Computed values

hexagonal Cu1 Ga3 Ir2 Th3 [P6̄2m]
functional: r2SCAN meta-GGA
elastic shear modulus: 53 GPa
Young modulus: 139 GPa

orthorhombic K2 Te5 [Cmcm]
functional: r2SCAN+rVV10
elastic shear modulus: 9 GPa
Young modulus: 23 GPa

hexagonal GST-225
functional: r2SCAN+rVV10
elastic shear modulus: 26 GPa
Young modulus: 63 GPa

rhombohedral C2 O2 Ti3 [R3̄m]
functional: r2SCAN+rVV10
elastic shear modulus: 62 GPa
Young modulus: 157 GPa

hexagonal Gd1 Si4 Th1 [P6/mmm]
functional: r2SCAN meta-GGA
elastic shear modulus: 41 GPa
Young modulus: 108 GPa

V2CoB2H [P4/mbm]
functional: r2SCAN meta-GGA
elastic shear modulus: 199 GPa
Young modulus: 481 GPa

cubic Fe1 N2 Rb1 [Fd3̄m]
functional: r2SCAN meta-GGA
elastic shear modulus: 40 GPa
Young modulus: 109 GPa

cubic Cl6 Cu4 S1 V1 [F4̄3m]
functional: r2SCAN+U
elastic shear modulus: 13 GPa
Young modulus: 36 GPa